Simulation summary

At the rev-vdW-DF2 level, Co(EtCp)2 adsorbed on Si-terminated CoSi2(111) precovered with 2.0 (EtCp) per nm² (surface cell area 1.49 nm²) (remark: this method missed its lab check on clean surfaces; the search may have missed a lower arrangement of the layer) shows an adsorption energy (negative if bound) of -1.01 eV. According to HSE06 ΔSCF on r²SCAN+rVV10 geometries, a Cl atom (bonded to Zr; accepting an H bond from N; one of 2 alike) of intact adsorbed ZrCl4 on NH2- and NH-covered beta-phase Si3N4(10-10) (4.5 and 4.5 per nm², respectively) (coverage 0.76 × 10¹⁴ cm⁻²) (remark: its lab check passed, but had no case like this) has a core-level Cl 2p3/2 binding energy (from the vacuum level of the adsorbate-free surface, calibrated to one measured line) of 202.71 eV. According to transition-state theory with Eckart tunneling on r²SCAN-D4//ωB97X-D3(BJ), the gas-phase protolysis Ru(C2H5)Cp(CO)2 + CH3OH → Ru(CH3O)Cp(CO)2 + C2H6 (remark: the same calculation in ωB97M-V missed its lab check on rates; part of the path wasn't followed, so the barrier may be higher) has a log10 of the rate constant in cm³ molecule⁻¹ s⁻¹ (100 °C, high-pressure limit) of -35.1, a log10 of the rate constant in cm³ molecule⁻¹ s⁻¹ (200 °C, high-pressure limit) of -31.0, a log10 of the rate constant in cm³ molecule⁻¹ s⁻¹ (300 °C, high-pressure limit) of -28.3 and a log10 of the rate constant in cm³ molecule⁻¹ s⁻¹ (400 °C, high-pressure limit) of -26.3. According to r2SCAN, interstitial O near the interface of amorphous Al2O3 on amorphous In3GaZn2O8 (0.3 Å into the amorphous Al2O3 from interface 1, bonded to 3 Al at charge 0, bonded to 3 Al + 1 In at charge -2) (remark: one site in one model; shallow levels aren't counted; the defect moves or rebonds away from this site) has a stable charge with the Fermi level at the VBM of amorphous In3GaZn2O8 of 0.00 e and a stable charge with the Fermi level at the CBM of amorphous In3GaZn2O8 of -2 e. According to transition-state theory on HSE06-D3(BJ)//r²SCAN+rVV10, the reaction GaCH3(g) + H* → GaH(CH3)* (insertion in a surface bond) at a surface Ge atom on Ge(001)-(2×1):H (2.56 nm² surface cell) (remark: not checked against measurements; a lower path may exist) has a log10 of the rate of crossing the barrier in s⁻¹ (from the gas at 1 Torr, per free site, 300 °C) of 1.1, a log10 of the rate of crossing the barrier in s⁻¹ (from the gas at 1 Torr, per free site, 400 °C) of 1.4, a log10 of the rate of crossing the barrier in s⁻¹ (from the gas at 1 Torr, per free site, 500 °C) of 1.6, a log10 of the rate constant of crossing the barrier in s⁻¹ (from the adsorbed state, 300 °C) of 5.2, a log10 of the rate constant of crossing the barrier in s⁻¹ (from the adsorbed state, 400 °C) of 6.2 and a log10 of the rate constant of crossing the barrier in s⁻¹ (from the adsorbed state, 500 °C) of 7.0. At the LAK ΔSCF on r²SCAN geometries level, the nearest metal to an H on metal at interstitial H (charge -1) in amorphous In-Ga-Zn-O (In:Ga:Zn = 1:4:1) (remark: not checked against measurements; a learned potential made the glass; without the cell's charged background, about 0.2 eV higher per unit of positive charge; some sites include a lasting rearrangement of the glass; most sites probably have a lower form) shows a core-level Ga 2p binding-energy shift (relative to its element's mean in the defect-free film, mean over 21 sites where that is Ga) of -0.34 eV, a core-level Ga 2p binding-energy shift (relative to its element's mean in the defect-free film, lowest of 21 sites where that is Ga) of -0.95 eV, a core-level Ga 2p binding-energy shift (relative to its element's mean in the defect-free film, highest of 21 sites where that is Ga) of 0.19 eV, a core-level Ga 2p binding-energy shift (relative to its element's mean in the defect-free film, mean over the 7 sites where it's bonded to 3 O and 1 H) of -0.26 eV, a core-level Ga 2p binding-energy shift (relative to its element's mean in the defect-free film, mean over the 10 sites where it's bonded to 4 O and 1 H) of -0.36 eV and a core-level Ga 2p binding-energy shift (relative to its element's mean in the defect-free film, mean over the 4 sites where it's bonded to 5 O and 1 H) of -0.40 eV. According to PBEsol, the band of the Zn-O stretch of O bonded to Mo and Zn (mixed with the Zn-O stretch of O bonded to Mo and three Zn; one mode per cell) at the reacting site after the step MoO2Cl2 → MoO2Cl* + Cl* on adsorbate-free wurtzite ZnO(10-10) (cell area 1.3 nm²) (remark: the product may have lower forms) has a mean length of the stretching bonds of 1.987 Å. According to LAK on r²SCAN geometries, an In atom (bonded to 6 O; 3.87 Å from the defect) at an O vacancy holding one H (charge +1; as H on metal; the missing O was bonded to 1 In and 2 Ga; nearest metals Ga at 1.9 Å, Ga at 2.5 Å, In at 2.6 Å, In at 2.9 Å and Ga at 3.6 Å) in amorphous InGaO_x (In/Ga = 2/1) (remark: such values missed their lab check, which had only other elements; a learned potential made the glass) has a quadrupole coupling C_Q of ¹¹⁵In of 144 MHz. According to RPBE, indium mononitride (InN) [P63mc] (hexagonal wurtzite, shear plane (10-10), shear direction [-12-10], cell otherwise free to deform) (remark: not checked against measurements) has an engineering shear strain at the peak stress of 24.5 %. At the binary-encounter-Bethe (BEB) theory on G0W0 levels//ωB97X-D3(BJ) level, gaseous LaCl3(OMe2) (name: trichloro(dimethyl ether)lanthanum) (remark: not checked against measurements) shows a total electron-impact ionization cross section at 12 eV of 0.801 Å², a total electron-impact ionization cross section at 15 eV of 4.19 Å², a total electron-impact ionization cross section at 20 eV of 9.45 Å², a total electron-impact ionization cross section at 30 eV of 16.7 Å², a total electron-impact ionization cross section at 50 eV of 22.5 Å² and a total electron-impact ionization cross section at 70 eV of 23.5 Å². According to LDA on r²SCAN+rVV10 geometries, a free-standing (100) slab of polar orthorhombic (Pca21) ZrO2 with 6 cation layers (polar axis: c, surface substitution: O by NH, 2 per face, cell area: 26 Å²) (remark: not checked against measurements; the bare film is only metastable) has an energy change from the bare film (per O replaced by NH, taking up NH3 and giving off H2O, negative if favorable) of 0.968 eV. According to r2SCAN, an O atom (bonded to 1 Ga and 2 Zn; 3.81 Å from the defect) at interstitial H (charge -1; as a hydroxyl; nearest metals Zn at 2.4 Å, Ga at 2.4 Å, Zn at 2.4 Å, Zn at 2.6 Å and Ga at 3.2 Å) in amorphous Ga-Zn oxide (Ga:Zn = 1:1) (remark: such values missed their lab check; a learned potential made the glass; metals trap two of the electrons; includes a lasting rearrangement of the glass; the sign means little, as η is near 1) has a quadrupole coupling C_Q of ¹⁷O of 5.15 MHz and a field-gradient asymmetry η of 0.93. At the r²SCAN molecular dynamics level, the recoil ejection of TiCl from the surface of chlorinated rutile TiO2(110), with 2.6 terminal Cl and 2.6 bridging Cl per nm² (recoil: 23.34 eV to whole TiCl, direction: outward normal, Ti-O bonds to surface: 5, depth of group's Ti below highest atom: 2.21 Å, cell: 1.15 nm², temperature: 0 K, one trajectory) shows a kinetic energy of the TiCl along the normal (at 71.56 fs) of 3.72 eV, a kinetic energy of the TiCl along the normal (at 88.51 fs) of 2.86 eV, a kinetic energy of the TiCl along the normal (at 110.74 fs) of 2.22 eV, a kinetic energy of the TiCl along the normal (at 132.77 fs) of 1.89 eV and a kinetic energy of the TiCl along the normal (at 159.53 fs) of 1.64 eV. According to rev-vdW-DF2, the band of the Si-H stretch of SiH3 bonded to O (the 3rd highest in wavenumber of 3 such; one mode per cell) at the reacting site after the step O-H* + SiH3(NiPr2) → O-SiH3* + HNiPr2 on amorphous InGaZnO4 surface model (OH coverage = 6.9 nm⁻²) (cell area 1.2 nm²) (remark: one small patch, and a learned potential made the glass; the product may have lower forms) has a mean length of the stretching bonds of 1.508 Å. According to r2SCAN, the 11 O atoms (those within 4 Å of the defect) at an O vacancy (charge +2; the missing O was bonded to 1 In and 3 Zn; nearest metals Zn at 1.6 Å, Zn at 2.2 Å, Zn at 2.2 Å, In at 3.2 Å and In at 3.3 Å) in amorphous InZnO_x (In/Zn = 1/2) (remark: not checked against measurements; a learned potential made the glass; includes a lasting rearrangement of the glass; without the cell's charged background, about 0.2 eV higher per unit of positive charge) has a mean initial-state O 1s binding-energy shift (relative to the same atoms without the defect) of 0.04 eV. At the DD-RSH-CAM level, Ag replacing Sb in BiSbTe3 [P2/m] (ordered phase of the alloy) (remark: a further charge may be stable; this method missed its lab check) shows a highest stable charge of 0.00 e and a lowest stable charge of -2 e.